Simulation summary

According to DFT (r2SCAN), Pb-doped 4H-SiC (P6₃mc, 3.0×10²¹ cm⁻³, 6.25% of Si sites substituted) (charge-neutral periodic doping, hexagonal site bonded to 4 carbon atoms, cell fixed to the undoped r2SCAN lattice, dopant site symmetry 3m, no spin-orbit interaction) (remark: not checked against measurements; another form is close in energy, and other methods may prefer it) has a shift on doping of the fourth-lowest level into which the conduction band edge splits of 0.510 eV and a spectral weight of the fourth-lowest level into which the conduction band edge splits of 10 %.

At the TASK on r2SCAN+rVV10 geometries level, ruthenium-doped 2H-WSe2 (P63/mmc) at a doping level of 6.7×10²⁰ atoms/cm³ (4.17% W-site substitution) (bulk vdW solid, neutral dopant array, undoped-host lattice parameters from r2SCAN+rVV10, site point group mm2, SOC off) (remark: not checked against measurements; another form is close in energy, and other methods may prefer it) shows a shift on doping of the fourth-lowest level into which the conduction band edge splits of 0.069 eV, a spectral weight of the fourth-lowest level into which the conduction band edge splits of 14 %, a shift on doping of the fifth-lowest level into which the conduction band edge splits of 0.262 eV and a spectral weight of the fifth-lowest level into which the conduction band edge splits of 11 %.

According to TASK on r2SCAN+rVV10 geometries, P-3m1 HfS2 doped with 6.2×10^20 cm^-3 Ta on Hf sites (4.17% substitution) (bulk van der Waals crystal, ordered neutral dopants, lattice fixed at undoped-host r2SCAN+rVV10 values, -3m site, without spin-orbit coupling) (remark: not checked against measurements; another form is close in energy, and other methods may prefer it) has a shift on doping of the fourth-lowest level into which the conduction band edge splits (majority spin) of 0.513 eV and a spectral weight of the fourth-lowest level into which the conduction band edge splits (majority spin) of 9 %.

At the DFT (r2SCAN) level, O-doped 4H-SiC (P6₃mc, 3.0×10²¹ cm⁻³, 6.25% of C sites substituted) (q = 0 dopants repeated periodically, hexagonal site bonded to 4 Si, r2SCAN lattice constants of the undoped host, Cₛ site symmetry, spin-orbit omitted) (remark: not checked against measurements; the structure may be peculiar to so small a cell; another form is close in energy, and other methods may prefer it; the conduction band edge is ill-defined) shows a shift on doping of the fourth-lowest level into which the conduction band edge splits of 0.468 eV, a spectral weight of the fourth-lowest level into which the conduction band edge splits of 9 %, a shift on doping of the fifth-lowest level into which the conduction band edge splits of 0.562 eV and a spectral weight of the fifth-lowest level into which the conduction band edge splits of 10 %.